DFT results

| Crystal | Method | Result |
|---|---|---|
| Li jump (charge state +1) along the O-Si⁴⁺-O unit at site 30, with Si-O-Si bond angles of 153° and 157°, in model B of the SiO2/Si(001) interface | r2SCAN (CP2K, on a learned potential's structure) | E_final − E_initial for the jump -0.142 eV; migration barrier height ΔEm 0.268 eV |
| In_Si defect coordinated to 2 Ge and 2 Si at site 1 in plane 3 of Si0.5Ge0.5/a-Ti0.62(Si,Ge)0.38 junction sample 1 | HSE06 (VASP, unrelaxed) | segregation energy with respect to a bulk site -0.357 eV; ΔΦBn 0.523 eV |
| O migration along the O-Si⁴⁺-O path in a-SiO2 in charge state -1 (model E, site 110, Si-O-Si angles 143° and 160°) | PET-MAD (a learned potential) | formation energy ΔEf w.r.t. the atom in c-Si and a host carrying the same net charge 4.86 eV; E_final − E_initial for the jump -0.213 eV |
| As hopping along Si⁰-Si²⁺-O at a Si(111)/SiO2 interface, model A (entry 8: Si-Si 2.41 Å, Si-O-Si 130°) at -2.0% strain | HSE06 (VASP, on relaxed structures, mesh: 4) | energy of formation relative to the atom in the silicon crystal 2.26 eV; E_final − E_initial for the jump 0.873 eV |
| (11-21) grain boundary in Ru with a vacancy at the tight site | PET-MAD (a learned potential) | average segregation energy per defect -0.846 eV; excess volume 0.410 Å |
| Σ7(123) grain boundary in Mo with vacancies at both the loose and tight sites | PET-MAD (a learned potential) | average segregation energy per defect -2.64 eV; GB energy 1.76 J m⁻²; excess volume 0.127 Å |
| Si migration along CH2–Si⁴⁺–NH (CH2 and NH each substituting for O) at the Si(001)/SiO2 interface (model A, around site 19, Si–O–Si angles 144° and 155°) | r2SCAN (CP2K, on a learned potential's structure) | energy of formation relative to the atom in the silicon crystal 3.14 eV; E_final − E_initial for the jump 0.264 eV |
| second variant of the Σ13(510) iridium grain boundary with one chlorine atom occupying interstitial position 1 and another replacing the host atom at the roomy site | PET-MAD (a learned potential) | average segregation energy per defect -3.38 eV; excess volume 1.31 Å |
| Pt hopping along O-Si⁴⁺-CH2(for O) at a Si(110)/SiO2 interface, model G (around 37: Si-O-Si 158° and 150°) at -0.1% strain | HSE06 | E_final − E_initial for the jump -0.629 eV; migration barrier height ΔEm 0.361 eV |
| O/Rh(111) after exposure to 100 L of O2 at 300 K | PET-MAD (a learned potential) | adsorption energy of the last-adsorbed oxygen atoms -1.60 eV; mean Ead of atomic oxygen -2.48 eV |
| atom of phosphorus migrating across linkage 16 (Si²⁺-O-Si⁴⁺, bond angle of 145 degrees) in model B of the interface between Si(001) and SiO2 | PET-MAD (a learned potential) | energy of formation relative to the atom in the silicon crystal 3.28 eV; E_final − E_initial for the jump 0.142 eV |
| Sn substituting for Si in plane 4 (site 1, 4 Si neighbors) at the a-Mo0.33Si0.67/Si interface, sample 2 | r²SCAN | volume change on adding the dopant 9.37 Å³; post-dopant-removal residual energy -0.0015 eV; residual volume change after dopant removal (absolute value) 1.5 Å³ |
| a (10-15) grain boundary in Ru, second form, with S for its roomy atom and S for its tight atom | r2SCAN (CP2K, on a learned potential's structure) | specific resistance 0.8218 fΩ m² |
| oxygen chemisorbed on a one-atom-thick osmium overlayer on iridium on the (111) face of palladium at +8 percent strain | the mean of r2SCAN and BEEF-vdW | adsorption energy E_ads of O at 1/4 monolayer -3.67 eV; O adsorption energy (θ = 1/4 → 1/2 ML) -2.76 eV; energy of adsorption of additional oxygen from 1/2 up to 1 monolayer coverage -1.28 eV; work function shift at 1/4 ML coverage 0.15 eV; perpendicular O–substrate stretch at θ = 1/4 ML 362 cm⁻¹; layer inversion energy for the two outermost layers under adsorbed oxygen 0.18 eV atom⁻¹ |
| oxygen chemisorbed on a one-atom-thick platinum overlayer on iridium on the (111) face of palladium at +0.5 percent strain | BEEF-vdW (Quantum ESPRESSO, k points: 12) | adsorption energy E_ads of O at 1/4 monolayer -0.892 eV; O adsorption energy (θ = 1/4 → 1/2 ML) -0.538 eV; energy of adsorption of additional oxygen from 1/2 up to 1 monolayer coverage 0.175 eV; perpendicular O–substrate stretch at θ = 1/4 ML 413 cm⁻¹ |
| B for Si in plane 4 (site 1, with 4 Si as neighbours) at a contact of amorphous Ti0.50Si0.50 on Si, sample 26 | r²SCAN | volume change on adding the dopant -11.7 Å³; post-dopant-removal residual energy 0.0025 eV; residual volume change after dopant removal (absolute value) 0.18 Å³ |